Q: What does DFT-PBE give for In substituting for Si in Mo3Si [Fm-3m] (1 in 8)?
A: The substitution energy is 2.1 eV.

Q: What does PET-OMat-S (machine-learned potential) give for the point defect Cd_Au (site 3 of 3) in Sn4Au3InCu4 [P4mm] (1 out of 6)?
A: The substitution energy is 0.4 eV.

Q: What does r2SCAN+SOC give for the point defect Au_Al in B2 AlSc (1 out of 16) (remark: doubtful: it includes the strain energy of another functional's geometry)?
A: The substitution energy is -0.5 eV.

Task: estimate the DFT-PBE result for the point defect Ge_Bi in Al3BiO6 [R3] (1 out of 4).
Answer: substitution energy 0.3 eV

Task: estimate the DFT (LDA) result for the point defect Si_Ga in ordered Ga0.5Al0.5P [P-4m2] (1 out of 8) (remark: doubtful: it includes the strain energy of another functional's geometry).
Answer: substitution energy 1.2 eV

Task: estimate the DFT-PBE result for the point defect Cr_Ni (site 2 of 2) in TiHfNi2O6 [R3] (1 out of 8).
Answer: substitution energy -2.1 eV

Q: What does DFT-r2SCAN give for the point defect Ga_Sn (site 2 of 6) in Sn6C5Ge [P3m1] (1 out of 18)?
A: The substitution energy is -1.8 eV.

Task: estimate the vdW-DF2 result for the point defect N_O (6-fold site) in Nb2SrBa3O9 [P-3m1] (1 out of 18) (remark: doubtful: it includes the strain energy of another functional's geometry).
Answer: substitution energy 4.9 eV

Q: What does LAK give for the point defect I_Te in ordered MgTe0.5Se0.5 [P-4m2] (1 out of 8) (remark: doubtful: it includes the strain energy of another functional's geometry)?
A: The substitution energy is 1.6 eV.

Q: What does PET-OMat-S (machine-learned potential) give for the point defect Ga_Li in Ag2Li [P-3m1] (1 out of 9)?
A: The substitution energy is -0.1 eV.

Q: What does PET-OMat-S (machine-learned potential) give for Sn substituting for Al in Heusler VMn2Al [Fm-3m] (1 in 8)?
A: The substitution energy is 1.3 eV.

Task: estimate the DFT-PBE result for Sn substituting for V in VInB2O6 [R-3] (1 in 4).
Answer: substitution energy 2.6 eV